Simulation summary

formula & symmetry & system & method & remark & net magnetic moment [μB per atom] & measured \\
\hline
hexagonal AuMn$_4$C$_2$As & P$\bar{6}$m2, no. 187 & - & DFT-r2SCAN & - & 1.26 & - \\
TiCo5 & Cm & +1.5% biaxial strain in the (010) plane, other dimensions held & DFT-r2SCAN & doubtful: a reported test of magnetic order or of stability may not show what is said of it & 1.10 & - \\
orthorhombic SnAlFe$_{14}$ & Cmmm, no. 65 & (010) in-plane biaxial strain of +2%, no out-of-plane cell relaxation & DFT-r2SCAN & - & 2.33 & - \\
hexagonal AlCoPt & P6$_3$/mmc, no. 194 & - & DFT-r2SCAN & - & 0.41 & - \\
hexagonal Mn$_2$Ba$_3$O$_3$S$_4$ & P6$_3$, no. 173 & - & HSEsol & - & 0.50 & - \\
tetragonal MnCs$_2$Cl$_4$ & I4/mmm, no. 139 & - & DFT-r2SCAN & not the ground state & 0.71 & - \\
CrPt2In & P4/mmm & -2.4% biaxial strain in the (001) plane & DFT-PBEsol & - & 0.00 & - \\
orthorhombic Ru$_4$Fe$_5$Si$_3$ & Imm2, no. 44 & - & HISS & - & 1.34 & - \\
orthorhombic Ni$_{14}$PtFe & Amm2, no. 38 & biaxially strained by -1.5% in the (100) plane & DFT-PBEsol & - & 0.71 & - \\
FeB-type MnB & - & magnetic configuration: parallel & DFT-r2SCAN & - & 1.02 & MnB (Pnma): saturation moment per atom = 0.97 μB (0 K) \\
monoclinic Pt$_2$VMoSe$_8$ & P2/m, no. 10 & - & r2SCAN+rVV10 & doubtful & 0.26 & - \\
tetragonal SnMn$_2$Se$_4$ & I$\bar{4}$2m, no. 121 & at the lattice parameters of Mn$_2$GeSe$_4$ & DD-r2SCANH & - & 0.00 & - \\
CrFePt2 & Pmm2 & - & TM & not the ground state; doubtful & 0.50 & - \\
hexagonal Au$_2$Mo & P6/mmm, no. 191 & - & rMGGAC & - & 0.31 & - \\
orthorhombic Cr$_2$YLiO$_6$ & Pmn2$_1$, no. 31 & - & PBE+U & - & 0.40 & - \\
orthorhombic PdPu & Pnma, no. 62 & - & PBEsol+SOC & - & 2.53 & - \\
tetragonal Co$_8$RhPt & P4/m, no. 83 & biaxially strained by +3% in the (001) plane & MS1 & - & 1.63 & - \\
C8H28F10N4O2Ti2 & P21/c & at 2.5 GPa & DFT-r2SCAN & not the ground state & 0.04 & - \\
FeSn2 & Fddd & spins ferromagnetic & DFT-r2SCAN & - & 0.69 & - \\
tetragonal Fe$_3$YBa$_2$O$_8$ & P4/mmm, no. 123 & - & vdW-DF-cx & - & 0.89 & - \\
trigonal RuPdF$_6$ & P3, no. 143 & - & DFT-PBEsol & - & 0.11 & - \\
Heusler GaMnCo$_2$ & Fm$\bar{3}$m, no. 225 & - & DFT-PBEsol & - & 1.02 & saturation moment per atom = 1.01 μB (L21, spontaneous magnetisation at 4.2 or 5 K) \\
tetragonal Mn$_3$WTi$_2$ & P4/mmm, no. 123 & - & PBEsol+SOC & - & 0.10 & - \\
orthorhombic Pt$_2$Ni & Cmmm, no. 65 & - & DFT-r2SCAN & - & 0.52 & - \\